DFT results

| compound | system | theory | N-H bond length (min) [Å] | longest N–H bond [Å] | bond distance R(N–Si) [Å] | surface–adsorbate N–Zr bond length [Å] | hydrogen-bond distance from the donated H to the N acceptor [Å] |
|---|---|---|---|---|---|---|---|
| β-Si3N4 (10-10) facet functionalized with NH2 at 4.5/nm² and NH at 4.5/nm² | surface N atom (bonded to 2 H and Si, and to Zr of the adsorbate; donating an H bond to N; level with the adsorbate-free surface's top heavy atom; one of 2 alike) beside intact adsorbed ZrCl4, coverage 0.76 per nm² | r2SCAN+rVV10 | 1.02 | 1.04 | 1.79 | 2.33 | 1.83 |